First-principles data

- monoclinic LaY3Pd4 (Pm): r²SCAN stiffness matrix element C46 3.0 GPa
- Mg2RhGe (P63/mmc): r²SCAN stiffness matrix element C11 211 GPa, stiffness matrix element C12 103 GPa, stiffness matrix element C13 42.9 GPa, stiffness matrix element C33 123 GPa, stiffness matrix element C44 58.6 GPa
- monoclinic Co6OF11 (Cm): r2SCAN+U stiffness matrix element C11 206 GPa, stiffness matrix element C12 60.5 GPa, stiffness matrix element C13 114 GPa, stiffness matrix element C22 207 GPa, stiffness matrix element C23 62.1 GPa, stiffness matrix element C33 202 GPa
- triclinic LiLa5Si4ON10 (P1): r²SCAN stiffness matrix element C45 -3.3 GPa, stiffness matrix element C46 7.1 GPa, stiffness matrix element C56 4.8 GPa
- orthorhombic TiNbNi (Fmmm): r²SCAN stiffness matrix element C44 46.4 GPa, stiffness matrix element C55 84.6 GPa, stiffness matrix element C66 34.8 GPa
- tetragonal ZrTaV2Ge2 (P4mm): r²SCAN stiffness matrix element C11 211 GPa, stiffness matrix element C12 184 GPa, stiffness matrix element C13 88.3 GPa, stiffness matrix element C33 334 GPa, stiffness matrix element C44 87.0 GPa, stiffness matrix element C66 167 GPa
- orthorhombic TiV2Cr (Immm): r²SCAN stiffness matrix element C44 65.8 GPa, stiffness matrix element C55 49.5 GPa, stiffness matrix element C66 51.7 GPa
- triclinic C3H11ClNOP (P-1): r2SCAN+rVV10 stiffness matrix element C44 3.9 GPa, stiffness matrix element C55 7.6 GPa, stiffness matrix element C66 5.9 GPa, stiffness matrix element C14 0.4 GPa, stiffness matrix element C15 2.6 GPa, stiffness matrix element C16 -1.9 GPa
- tetragonal Sn5AsSe4 (I4/m): r2SCAN+rVV10 stiffness matrix element C16 20.0 GPa
- rhombohedral Sc8AsSe4S3 (R-3m): r²SCAN stiffness matrix element C11 159 GPa, stiffness matrix element C12 54.6 GPa, stiffness matrix element C13 64.8 GPa, stiffness matrix element C33 151 GPa, stiffness matrix element C44 72.8 GPa, stiffness matrix element C14 -25.5 GPa
- tetragonal YAuBi2 (P4/nmm): r2SCAN+rVV10 stiffness matrix element C11 100 GPa, stiffness matrix element C12 53.4 GPa, stiffness matrix element C13 63.1 GPa, stiffness matrix element C33 94.0 GPa, stiffness matrix element C44 23.0 GPa, stiffness matrix element C66 27.5 GPa
- monoclinic Y3Mg2In4 (C2/m): r²SCAN stiffness matrix element C46 2.3 GPa